| crystal | symmetry | case | experimental value | functional | incompressibility [GPa] |
|---|---|---|---|---|---|
| cubic copper(I) sulfide | - | - | - | GGA-PBE | 97 |
| Ge3SiC | R3m | - | - | PET-OMat-S (machine-learned potential) | 81 |
| Cd-Ag compound CdAg | Pm-3m | - | - | DFT-LDA | 114 |
| Mg-Sc compound MgSc | Pm-3m | on the lattice of MgAg | - | GGA-PBEsol | 112 |
| wurtzite cadmium telluride | - | - | CdTe (zincblende, F-43m): bulk modulus = 42 GPa | PBE+D3(BJ) | 40 |
| Ti | Fm-3m | - | Ti (α, P63/mmc): bulk modulus = 108.4 GPa | DFT-LDA | 125 |
| GaAlAsSb | Pmm2 | on the lattice of GaAlPSb | - | MACE-MPA-0 (machine-learned potential) | 79 |
| zinc-blende ZnS | F-43m | - | bulk modulus = 76.5 GPa (sphalerite, isothermal) | PBEsol+D3(BJ) | 84 |
| ordered In0.5Ga0.5Te | R3m | - | - | PBEsol+D3(BJ) | 39 |
| Sr3GeSe4 | Pm-3m | - | - | PET-MAD-S 1.6 (machine-learned potential) | 48 |
| HgCd7S6Se2 | Cm | - | - | Stillinger-Weber (force field) | 60 |
| ZrNbO4 (zirconium niobium oxide) | P2_1/m | - | - | SevenNet-l3i5 (machine-learned potential) | 179 |
| fcc copper | - | - | bulk modulus = 137.8 GPa | revPBE | 130 |
| Zr-Al-Sn compound Zr4AlSn | P-6m2 | - | - | PET-OMAD-S (machine-learned potential) | 105 |
| diamond cubic silicon | Fd-3m | - | bulk modulus = 97.6 GPa | DFT-LDA | 96 |
| ScInAl2O6 | R3 | - | - | SevenNet-l3i5 (machine-learned potential) | 174 |